V2Zn2C (R-3m, no. 166) was studied in DFT-r2SCAN, where its resistivity from phonons at 300 K (in the basal plane) equals 55.93 μΩ cm, its resistivity from phonons at 300 K (along c) equals 59.91 μΩ cm, its electron-phonon coupling constant λ equals 0.449 and its electrons' mean free path at 300 K equals 3.514 nm.
ZrPd2Mg (P63/mmc) was studied in DFT-r2SCAN, where its resistivity from phonons at 300 K (in the basal plane) equals 29.86 μΩ cm, its resistivity from phonons at 300 K (along c) equals 20.96 μΩ cm, its electron-phonon coupling constant λ equals 0.391 and its electrons' mean free path at 300 K equals 5.665 nm.
W4Ag (I4/mmm, no. 139) was studied in DFT-r2SCAN, where its resistivity from phonons at 300 K (in the basal plane) equals 106.2 μΩ cm, its resistivity from phonons at 300 K (along c) equals 71.94 μΩ cm, its electron-phonon coupling constant λ equals 1.390 and its electrons' mean free path at 300 K equals 2.101 nm.
Within DFT-r2SCAN, CuAgSn (P4/nmm, no. 129) is found to have a resistivity from phonons at 300 K (in the basal plane) of 8.257 μΩ cm, a resistivity from phonons at 300 K (along c) of 10.88 μΩ cm, an electron-phonon coupling constant λ of 0.429 and an electrons' mean free path at 300 K of 11.50 nm.